{"formula": "monoclinic ordered GeS₀.₂Se₀.₂Te₀.₆", "sg": "Cm", "case": "-2% biaxial strain in the (001) plane", "xc": "DFT-LDA", "V/N [Å³/atom]": 23}